{"compound": "In2Se3", "space_group": "I41md", "method": "r²SCAN+rVV10 shifted to the HSE06 gap", "static index of refraction (electronic only)": 2.36, "ε∞": 5.57, "n at 589 nm": 2.56, "long-wavelength birefringence": 0.023, "589 nm birefringence": 0.027, "photon energy at which the direct absorption coefficient reaches 1 μm⁻¹ [eV]": 2.31, "experiment": "In2Se3 (phase not stated): electronic permittivity = 9.53"}
{"compound": "monoclinic Mg3K2H8", "space_group": "C2/m", "method": "r²SCAN shifted to the HSE06 gap", "static index of refraction (electronic only)": 1.68, "ε∞": 2.83, "n at 589 nm": 1.72, "long-wavelength birefringence": 0.045, "589 nm birefringence": 0.053, "Abbe coefficient": 24}